First-principles data

Q: What does DFT (PBE) give for BaGa$_{2}$H$_{2}$ [No. 164]?
A: The near-Fermi-level density of states (DOS, window half-width ≈ 0.2 eV) is 0.060 states/eV per atom.

Task: estimate the DFT (PBE) result for NaLaPb$_{2}$O$_{6}$ [No. 123] (remark: doubtful).
Answer: near-Fermi-level density of states (DOS, window half-width ≈ 0.2 eV) 0.052 states/eV per atom

Task: estimate the PW91 result for WMo$_{2}$ [No. 139].
Answer: near-Fermi-level density of states (DOS, window half-width ≈ 0.2 eV) 0.565 states/eV per atom and ⟨v$_{F}$⟩ 7.169 10⁵ m/s

Q: What does DFT (PBEsol) give for MnRuCo$_{2}$Ge$_{2}$ [No. 164]?
A: The near-Fermi-level density of states (DOS, window half-width ≈ 0.2 eV) is 0.448 states/eV per atom, the spin polarisation near the Fermi level is 71.08 % and the maximum spin magnetic moment on a single atom is 3.100 μ_B.

Q: What does DFT (PBE) give for AgAl3 [Cmmm] (+0.8% uniaxial strain along [010])?
A: The near-Fermi-level density of states (DOS, window half-width ≈ 0.2 eV) is 0.354 states/eV per atom.

Task: estimate the DFT (PBE) result for iron monotelluride [No. 225] (remark: not the ground state).
Answer: near-Fermi-level density of states (DOS, window half-width ≈ 0.2 eV) 2.165 states/eV per atom, ⟨v$_{F}$⟩ 2.227 10⁵ m/s, spin polarisation near the Fermi level -76.06 % and maximum spin magnetic moment on a single atom 2.478 μ_B
In experiments on FeTe (P4/nmm), the ordered moment is 2.3 μB (for Fe, approximate).

Task: estimate the DFT (LDA) result for ScGa3B3 [R3m].
Answer: near-Fermi-level density of states (DOS, window half-width ≈ 0.2 eV) 0.360 states/eV per atom

Q: What does DFT (PBE) give for Ti$_{4}$Co$_{5}$Pt [No. 123] (+3% (001) biaxial strain, out-of-plane dimension fixed)?
A: The near-Fermi-level density of states (DOS, window half-width ≈ 0.2 eV) is 1.010 states/eV per atom and the average in-plane normal stress (+ tensile, − compressive) is 10.85 GPa.

Task: estimate the DFT (PBE) result for NbAsI [No. 8] (ε_[100] = -3%, uniaxial).
Answer: near-Fermi-level density of states (DOS, window half-width ≈ 0.2 eV) 0.592 states/eV per atom, total energy per atom referenced to zero strain 2.744 meV/atom and uniaxial stress σ (positive in tension) 0.023 GPa

Task: estimate the DFT (PBEsol) result for Ti$_{2}$BiAlO$_{6}$ [No. 123] (under 2.5 GPa).
Answer: near-Fermi-level density of states (DOS, window half-width ≈ 0.2 eV) 0.118 states/eV per atom

Q: What does rVV10 give for CsLiCuF$_{4}$ [No. 123]?
A: The near-Fermi-level density of states (DOS, window half-width ≈ 0.2 eV) is 0.130 states/eV per atom, the spin polarisation near the Fermi level is -99.15 % and the maximum spin magnetic moment on a single atom is 0.714 μ_B.

Task: estimate the DFT (PBE) result for δ′-niobium mononitride (ε_[0001] = +2.4%, uniaxial).
Answer: near-Fermi-level density of states (DOS, window half-width ≈ 0.2 eV) 0.192 states/eV per atom, ⟨v$_{F}$⟩ 4.254 10⁵ m/s, total energy per atom referenced to zero strain 10.29 meV/atom and uniaxial stress σ (positive in tension) 12.71 GPa

Q: What does r2SCAN+rVV10 give for TiNb$_{2}$TaC$_{4}$ [No. 10]?
A: The near-Fermi-level density of states (DOS, window half-width ≈ 0.2 eV) is 0.329 states/eV per atom.

Q: What does DFT (r2SCAN) give for SrTi$_{2}$HfO$_{6}$ [No. 155]?
A: The near-Fermi-level density of states (DOS, window half-width ≈ 0.2 eV) is 0.300 states/eV per atom, the spin polarisation near the Fermi level is 82.95 % and the maximum spin magnetic moment on a single atom is 0.584 μ_B.

Task: estimate the revPBE result for β-nickel monoaluminide (-0.5% (001) biaxial strain).
Answer: near-Fermi-level density of states (DOS, window half-width ≈ 0.2 eV) 0.429 states/eV per atom and ⟨v$_{F}$⟩ 7.151 10⁵ m/s

Q: What does DFT (PBE) give for zirconium sulfocarbide MAX phase?
A: The near-Fermi-level density of states (DOS, window half-width ≈ 0.2 eV) is 0.205 states/eV per atom.

Q: What does DFT (r2SCAN) give for Zr$_{4}$Al$_{3}$ [No. 191] (+2.4% (0001) biaxial strain, out-of-plane dimension fixed)?
A: The near-Fermi-level density of states (DOS, window half-width ≈ 0.2 eV) is 0.437 states/eV per atom, the total energy per atom referenced to zero strain is 18.59 meV/atom and the average in-plane normal stress (+ tensile, − compressive) is 6.013 GPa.

Task: estimate the rev-vdW-DF2 result for NbTa$_{3}$Si$_{4}$ [No. 25].
Answer: near-Fermi-level density of states (DOS, window half-width ≈ 0.2 eV) 0.342 states/eV per atom

Task: estimate the DFT (PBEsol) result for PtPdNi$_{2}$Ge$_{4}$ [No. 6] (+2% (001) biaxial strain, out-of-plane dimension fixed) (remark: doubtful: the average over energy may be far from the value at the Fermi level itself, and can even change the other way).
Answer: near-Fermi-level density of states (DOS, window half-width ≈ 0.2 eV) 0.302 states/eV per atom

Task: estimate the DFT (PBEsol) result for Mg$_{2}$TiB$_{6}$ [No. 65].
Answer: near-Fermi-level density of states (DOS, window half-width ≈ 0.2 eV) 0.217 states/eV per atom

Q: What does DFT (LDA) give for TaNbC$_{2}$ [No. 187]?
A: The near-Fermi-level density of states (DOS, window half-width ≈ 0.2 eV) is 0.435 states/eV per atom and the ⟨v$_{F}$⟩ is 6.157 10⁵ m/s.

Q: What does DFT (LDA) give for BaFeO$_{3}$ [No. 194]?
A: The near-Fermi-level density of states (DOS, window half-width ≈ 0.2 eV) is 0.308 states/eV per atom, the spin polarisation near the Fermi level is -99.30 % and the maximum spin magnetic moment on a single atom is 1.671 μ_B.

Q: What does DFT (PBEsol) give for In$_{3}$GaP$_{4}$ [No. 47]?
A: The near-Fermi-level density of states (DOS, window half-width ≈ 0.2 eV) is 0.361 states/eV per atom.

Q: What does DFT (PBE) give for AgCuSn [P3m1]?
A: The near-Fermi-level density of states (DOS, window half-width ≈ 0.2 eV) is 0.340 states/eV per atom.